MgSnO2 (Pm, no. 6), external pressure of 7.5 GPa
functional: PBE+D3(BJ)
mean electron mass: 0.50 m_e